Calculations on the (0 0 1) Zn3In surface (space group Cmcm, orthorhombic) (8.4 Å thick layer) with PBEsol yield a mean density of states in a window of roughly ±0.2 eV centred on EF of 0.329 states/eV per atom. With SevenNet-0 (machine-learned potential), we obtain for AgLaO2 (space group R-3m, rhombohedral) a G_Hill of 22.46 GPa, an aggregate Young's modulus Y (VRH) of 62.00 GPa, an elastic stiffness constant C11 of 129.0 GPa, an elastic stiffness constant C12 of 62.12 GPa, an elastic stiffness constant C13 of 58.59 GPa and an elastic stiffness constant C33 of 163.0 GPa.